Compound  System  Functional  Total Bader charge summed over the adsorbate atoms, net of nuclear charge [e]  Adsorbate-induced shift of the vacuum level [eV]
CF4 adsorbed on fluorinated bixbyite Y2O3(111), with 3.1 bridging F per nm²  coverage 0.52 per nm², intact  r2SCAN+rVV10  -0.02  -0.15